Simulation summary

compound  method  result
Σ7(0001) twist GB in ruthenium containing substitutional sulfur at the expanded site  DFT (r2SCAN)  average segregation energy per defect -1.65 eV; grain boundary energy 0.586 J/m²; excess volume 0.402 Å; area-specific resistance 0.6058 fΩ m²
antimony incorporated in the film on the Si site surrounded by 4 Ti and 3 Si atoms (site 10) in wide sample 10 of silicon contacted with amorphous Ti₀.₅₀Si₀.₅₀  a tunnelling model on HSE06 with spin–orbit coupling  log₁₀[ρc/(Ω cm²)] -9.01
Σ17(410) grain boundary in Mo, second form, with C in hole 3 and its tight atom taken out  PET-MAD (a learned potential)  average segregation energy per defect -2.21 eV; grain boundary energy 1.38 J/m²; excess volume 0.334 Å
B hopping along Si⁰-Ge(for Si³⁺)-O at a rough Si(001)/SiO2 interface (entry 19: Si-Si 2.35 Å, Si-O-Si 140°) at +6.0% strain  PET-MAD (a learned potential)  energy of formation relative to the atom in the silicon crystal 1.08 eV; energy barrier for the hop 0.795 eV
second structural variant of the Σ5(310) copper grain boundary  DFT (r2SCAN)  grain boundary energy 1.28 J/m²; excess volume 0.283 Å; area-specific resistance 0.2059 fΩ m²
a Σ3(111) grain boundary in Cu with O in hole 1 and O for its roomy atom and its tight atom taken out, in a 6-fold cell  PET-MAD (a learned potential)  average segregation energy per defect -0.292 eV; grain boundary energy 0.18 J/m²; excess volume 0.713 Å
a-Ti₀.₅₀(Si,Ge)0.50/Si₀.₅Ge₀.₅ interface model 2 with As_Ge in plane 2 (site 1, first shell of 2 Ge and 2 Si)  r2SCAN (VASP, relaxed)  energy change on segregation from the bulk -0.567 eV; electron injection barrier shift -0.0876 eV; change in volume relative to the undoped structure 2.64 Å^3
Σ11(332) copper boundary with C solutes at both interstitial position 1 and the spacious substitutional site  LDA (CP2K, on a learned potential's structure, mesh ang: 20, transmission mesh ang: 65)  area-specific resistance 0.5437 fΩ m²
Si hopping along C(for Si³⁺)-O-Si⁴⁺ at a Si(001)/SiO2 interface, model B (across 1: Si-O-Si 123°) at -2.0% strain  hybrid DFT (HSE06)  energy change ΔE of the diffusion jump 1.91 eV; energy barrier for the hop 3.07 eV
Si₀.₅Ge₀.₅ contacted by amorphous Ti₀.₅₀(Si,Ge)0.50 (wide sample 3) with Sn in place of Ge at site 5 of plane 4 (neighboring atoms: 1 Ge, 3 Si)  HSE06 with spin–orbit coupling  energy change on segregation from the bulk 0.0422 eV; electron injection barrier shift -0.0109 eV
the insertion of Al(OH) into H3Si-SiH2OH  OrbMol (a learned potential, on PBE0 structures)  ΔE_rxn -51.29 kJ/mol; attacker singlet/triplet gap 97.76 kJ/mol
chemisorbed oxygen on Pt(111) with -0.5% lattice strain  r2SCAN (our DFT code, four layers)  adsorption energy E_ads of O at 1/4 monolayer -1.17 eV; energy of adsorption of additional oxygen from 1/4 up to 1/2 monolayer coverage -0.601 eV; differential O adsorption energy from 1/2 to 1 ML 0.628 eV; ΔWF at 1/4 ML coverage 0.077 eV; perpendicular O vibrational frequency at 1/4 ML 477 cm⁻¹
B for Si in plane 3 (site 1, with 4 Si as neighbours) at a contact of amorphous Ni0.50Si0.50 on Si, sample 1  r2SCAN (our DFT code, unrelaxed)  energy change on segregation from the bulk -0.447 eV; electron injection barrier shift 0.396 eV
migration of lithium via Si⁰–Si³⁺–O in model H of the thick SiO₂/Si(001) interface (entry 22: d(Si–Si) = 2.42 Å, ∠Si–O–Si = 142°)  hybrid DFT (HSE06)  energy change ΔE of the diffusion jump -0.199 eV; energy barrier for the hop 0.267 eV
Se impurity occupying Si site 5 in layer 1 of an amorphous Ti₀.₅₀Si₀.₅₀ contact to Si (1 Ti and 4 Si neighbors, wide sample 6)  PET-MAD (a learned potential, unrelaxed)  energy change on segregation from the bulk -0.652 eV
In substituting for Si in plane 3 (site 1, 4 Si neighbors) at the a-Ti₀.₅₀Si₀.₅₀/Si interface, sample 3  r2SCAN (our DFT code, unrelaxed)  energy change on segregation from the bulk -1.13 eV; electron injection barrier shift 0.331 eV
Σ19(331) grain boundary in Rh, second form, with Si for its tight atom  PET-MAD (a learned potential)  average segregation energy per defect -1.21 eV; excess volume 0.819 Å
B diffusion (q = +1) via O-Si⁴⁺-O around site 32 in thick, rough SiO₂/Si(001) interface model C (Si-O-Si bond angles of 147° and 149°)  PET-MAD (a learned potential)  energy change ΔE of the diffusion jump -1.14 eV; energy barrier for the hop 1.24 eV
Se for Si in the film (site 37, with 6 Ti and 1 Si as neighbours) at a contact of amorphous Ti0.50(Si,Ge)0.50 on Si0.5Ge0.5, wide sample 9  PET-MAD (a learned potential, unrelaxed)  energy change on segregation from the bulk -2.60 eV
B_Si defect coordinated to 2 Ge and 2 Si at site 2 in plane 4 of Si₀.₅Ge₀.₅/a-Ti₀.₅₀(Si,Ge)0.50 junction sample 13  a tunnelling model on r2SCAN (VASP, relaxed)  log₁₀[ρc/(Ω cm²)] -9.33
a Σ13(320) grain boundary in Ir with Cl for its roomy atom  PET-MAD (a learned potential)  average segregation energy per defect -2.52 eV; excess volume 1.18 Å
Ga_Si defect coordinated to 2 Ge and 2 Si at site 2 in plane 2 of Si₀.₅Ge₀.₅/a-Ti₀.₅₀(Si,Ge)0.50 junction sample 3  HSE06 (our DFT code, unrelaxed)  energy change on segregation from the bulk -0.494 eV; electron injection barrier shift 0.326 eV
Σ3(111) GB in Ir with P segregated to the large-volume substitutional site  PET-MAD (a learned potential)  average segregation energy per defect -0.522 eV; grain boundary energy -1.24 J/m²; excess volume 1.60 Å
a Σ7(123) grain boundary in W with S in hole 1  r2SCAN (VASP, on a learned potential's structure, mesh ang: 32)  average segregation energy per defect -3.47 eV
silicon migration pathway O–Si(IV)–O at the interface between (001) silicon and SiO₂ (model A, around site 27, 148° and 154° Si–O–Si angles)  PET-MAD (a learned potential)  energy of formation relative to the atom in the silicon crystal 4.14 eV; energy change ΔE of the diffusion jump 0.0181 eV
a Σ11(332) grain boundary in Mo with S for its roomy atom  PET-MAD (a learned potential)  average segregation energy per defect -1.66 eV; excess volume 0.680 Å
Σ13(510) tungsten grain boundary containing a monovacancy at the spacious site  PET-MAD (a learned potential)  average segregation energy per defect 0.318 eV; excess volume 1.01 Å
O2 on Re(0001) at -4.8% strain, with oxygen at 1/2 ML  the mean of r2SCAN and BEEF-vdW  ΔE‡(O₂ dissociation) 0.29 eV; adsorption energy of dissociatively adsorbed O₂ -5.36 eV; φ of the starting surface before O₂ is added 5.95 eV
N-decorated Σ11(113) boundary in Co (interstitial position 1)  PET-OMATPES (a learned potential, grain ang: 18, relaxed ang: 12)  average segregation energy per defect -0.174 eV; grain boundary energy 0.3 J/m²; excess volume 0.426 Å
Sb substituting for Si in plane 1 of the amorphous Ti₀.₅₀(Si,Ge)0.50 contact interface with Si₀.₅Ge₀.₅ (site 5, 4 Ti and 2 Si neighbors, wide sample 4)  DFT (r2SCAN)  change in volume relative to the undoped structure 12.4 Å^3; residual energy after dopant removal 0.0019 eV; unsigned residual change in volume following dopant removal 0.067 Å^3
expulsion of CO₂ from (H₃C)₃Si–OCOF  OrbMol (a learned potential, on PBE0 structures)  Ea 1.133 eV; energy change of the reaction -0.802 eV
Sb diffusion via the O–Si⁴⁺–O path at the SiO₂/Si(111) interface (model A, around site 7, ∠Si–O–Si = 131° and 127°)  hybrid DFT (HSE06)  energy of formation relative to the atom in the silicon crystal 3.80 eV; energy change ΔE of the diffusion jump 1.04 eV